Computed values

When Ag₃Al (001) (C2/c) (11.7 Å film) is calculated with r2SCAN, the surface energy is 0.89 J/m².